First-principles data

RPBE//rev-vdW-DF2 run on breakup of surface-bound Ti(CH3CH(CH2)CH3)Br3 into TiBr3 and CH3CH(CH2)CH3 adsorbates on aluminum-terminated gamma-TiAl(110) finished: Ea from the adsorbed reactant = 0.30 eV
rev-vdW-DF2 run on CHNH2* dissociation to CHNH* + H* on the Al3Sc(111) surface exposing both Al and Sc (remark: this method missed its lab check) finished: Ea from the adsorbed reactant = 1.17 eV
rev-vdW-DF2 run on elementary step CH3N(CH2)CH3* → N(CH3)2* + CH2* on θ-CuAl2(001) with Al termination (remark: this method missed its lab check) finished: Ea from the adsorbed reactant = 1.04 eV
r²SCAN+rVV10//rev-vdW-DF2 run on reaction Ta((CH3)3CN)(N(CH3)2)2(NH)* → Ta((CH3)3CN)(HN(CH3)2)(N(CH3)2)N* on N-terminated ε-TaN(10-11) (remark: the same calculation in rev-vdW-DF2 missed its lab check) finished: Ea from the adsorbed reactant = 1.24 eV
optB88-vdW//rev-vdW-DF2 run on TiSi2(131) surface step SiCl2F2(ad) → SiClF2(ad) + Cl(ad) (Strukturbericht C54, Si/Ti-terminated, cell edges a < b < c) (remark: the same calculation in rev-vdW-DF2 missed its lab check) finished: Ea from the adsorbed reactant = 0.17 eV, transition-state level on the energy profile, with the gas-phase reactant as zero = -0.61 eV
rev-vdW-DF2 run on Al(Me-amd)I2* → AlI2* + Me-amd* on Al/Ni-terminated NiAl(110), Me-amd: N,N'-dimethylacetamidinate (remark: this method missed its lab check) finished: Ea from the adsorbed reactant = 0.38 eV, transition-state level on the energy profile, with the gas-phase reactant as zero = -1.37 eV
rev-vdW-DF2 run on H abstraction from adsorbed cyclo[CH2CH2CH2CH2CH] giving adsorbed cyclo[CH2CH2CH2CHCH] and adsorbed H on Ni-terminated δ-Ni2Si(100) (b < a < c setting) (remark: this method missed its lab check) finished: Ea from the adsorbed reactant = 0.06 eV
rev-vdW-DF2 run on SiClCH3* dissociation into CH3* and SiCl* on Ir(111) (remark: this method missed its lab check) finished: Ea from the adsorbed reactant = 0.64 eV
rev-vdW-DF2 run on Mo(NH2)Cl5* dissociation to Mo(NH)Cl5* and H* on the Mo/N termination of β-Mo2N(001) (remark: this method missed its lab check) finished: Ea from the adsorbed reactant = 1.32 eV
r²SCAN+rVV10//rev-vdW-DF2 run on conversion of the SiH3OC(CH3)(CHC(CH3)(O)) adsorbate to acetylacetonate and SiH3 adspecies at the Si-terminated (011) face of PtSi (Miller indices for a unit cell with b < a < c), acac: acetylacetonate (remark: the same calculation in rev-vdW-DF2 missed its lab check; a lower, chelated state may have been missed; the saddle is mainly another motion than the bond's breaking) finished: Ea from the adsorbed reactant = 1.28 eV
RPBE//rev-vdW-DF2 run on fragmentation of surface-bound Mo(CH3C(CH2)(CH3)N) into adsorbed atomic molybdenum and adsorbed CH3C(CH2)(CH3)N on the silicon-terminated Mo3Si(110) facet (remark: the saddle has no imaginary mode on a rigid slab; an earlier saddle may be higher) finished: Ea from the adsorbed reactant = 0.74 eV
r²SCAN+rVV10//rev-vdW-DF2 run on dissociation of adsorbed Al(CH3)F2 into adsorbed Al(CH3)F and F on Mo(111) (remark: the same calculation in rev-vdW-DF2 missed its lab check) finished: Ea from the adsorbed reactant = 0.95 eV, transition-state level on the energy profile, with the gas-phase reactant as zero = -2.65 eV
rev-vdW-DF2 run on dissociation of adsorbed Si2Cl6 into SiCl2SiCl3* and Cl* on Si-terminated TaSi2(10-12) (remark: this method missed its lab check) finished: Ea from the adsorbed reactant = 0.31 eV, transition-state level on the energy profile, with the gas-phase reactant as zero = -0.21 eV
r²SCAN+rVV10//rev-vdW-DF2 run on dissociation of adsorbed CH3CHC into adsorbed CH2CHC and H on Co(0001) (remark: the same calculation in rev-vdW-DF2 missed its lab check) finished: Ea from the adsorbed reactant = 0.99 eV
rev-vdW-DF2 run on CH2OH* dissociation to CHOH* + H* on the CoSi2(110) surface exposing both Co and Si (remark: this method missed its lab check) finished: Ea from the adsorbed reactant = 0.73 eV
rev-vdW-DF2 run on CHCHCHCCH(ads) → CHCHCHC(ads) + CH(ads) on mixed-terminated (Co/Si) CoSi(100) (remark: this method missed its lab check) finished: Ea from the adsorbed reactant = 1.29 eV
rev-vdW-DF2 run on the reaction Ru(hfac)2* → Ru(hfac)* + hfac* on Ru(0001), hfac: hexafluoroacetylacetonate (remark: this method missed its lab check) finished: Ea from the adsorbed reactant = 1.01 eV
r²SCAN+rVV10//rev-vdW-DF2 run on the reaction AlHCl* → AlH* + Cl* on Cu(111) (remark: the same calculation in rev-vdW-DF2 missed its lab check) finished: Ea from the adsorbed reactant = 0.48 eV
RPBE//rev-vdW-DF2 run on CHNH2(ads) → NH2(ads) + CH(ads) on mixed-terminated (N/Ti) TiN(100) finished: Ea from the adsorbed reactant = 0.93 eV
r²SCAN+rVV10//rev-vdW-DF2 run on surface reaction CHNH(a) → HCN(a) + H(a) on the Si termination of hexagonal MoSi2(10-11) (remark: the same calculation in rev-vdW-DF2 missed its lab check) finished: Ea from the adsorbed reactant = 1.27 eV
rev-vdW-DF2 run on reaction cyclo[CH2CH2CH2CH2CH]* → cyclo[CH2CH2CH2CHCH]* + H* on Si-terminated TiSi(210) (axes b < c < a) (remark: this method missed its lab check) finished: Ea from the adsorbed reactant = 0.52 eV
rev-vdW-DF2 run on SiN(a) → N(a) + Si(a) dissociation step on the Rh(211) facet (remark: this method missed its lab check) finished: Ea from the adsorbed reactant = 0.77 eV
r²SCAN+rVV10//rev-vdW-DF2 run on the reaction Ta(CH3O)4* → Ta(CH3O)3* + CH3O* on Al-terminated Al3Ta(110) (remark: the same calculation in rev-vdW-DF2 missed its lab check) finished: Ea from the adsorbed reactant = 1.19 eV
rev-vdW-DF2 run on dissociation of adsorbed CH2CH into adsorbed CH2C and H on Ni(111) (remark: this method missed its lab check) finished: Ea from the adsorbed reactant = 0.31 eV
rev-vdW-DF2 run on SiCl2F_ad → SiCl2_ad + F_ad on RhSi(011) (MnP-type, Si-terminated, axes b < a < c) (remark: this method missed its lab check) finished: Ea from the adsorbed reactant = 0.28 eV
optB88-vdW//rev-vdW-DF2 run on bond scission of adsorbed Al(CH3)3Cl that gives Al(CH3)2Cl* and CH3* on the Al-terminated (100) surface of RuAl (remark: the same calculation in rev-vdW-DF2 missed its lab check; an adsorbate has partly split; only an estimate, as no saddle converged) finished: Ea from the adsorbed reactant = 0.36 eV
rev-vdW-DF2 run on dissociation of adsorbed SiHCl3 into SiHCl2* and Cl* on Si-terminated NiSi2(111) (remark: this method missed its lab check) finished: Ea from the adsorbed reactant = 0.49 eV, transition-state level on the energy profile, with the gas-phase reactant as zero = 0.10 eV
rev-vdW-DF2 run on CH2OH* dissociation to HCHO* + H* on the RhAl(110) surface exposing both Al and Rh (remark: this method missed its lab check) finished: Ea from the adsorbed reactant = 0.48 eV
rev-vdW-DF2 run on reaction WCp2* → W(Cp)* + (Cp)* on W(110) (remark: this method missed its lab check) finished: Ea from the adsorbed reactant = 0.92 eV